Simulation summary

wurtzite AlN (P6_3mc, no. 186), Li(Al)-B(Al) complex, charge 0, spin 1, about C1 symmetry, nucleus: Al with 4 N at 1.87 to 1.91 Å, 3.03 Å from the atom with the most spin | r2SCAN on HSE06 geometries | quadrupole coupling eQVzz/h of ²⁷Al: 4.72 MHz | net spin on the atom (in its Voronoi cell): -0.003 electrons
theta-Al2O3, Si(Al), charge 0, spin 1/2, on the Al site with 4 O at a mean 1.77 Å, about C1 symmetry, nucleus: Al with 4 O at 1.77 to 1.83 Å, 2.56 Å from the atom with the most spin | DD-PBE0 on HSE06 geometries (remark: this charge is never the stable one) | quadrupole coupling eQVzz/h of ²⁷Al: 5.97 MHz | net spin on the atom (in its Voronoi cell): 0.170 electrons